First-principles data

With Stillinger-Weber (force field), we obtain for ordered ZnS0.6Se0.2Te0.2 (space group R3m, no. 160) (biaxial ε∥ = +1.5%, (10-10) plane) (remark: without LO-TO splitting) a top zone-centre optical mode of 442 cm⁻¹.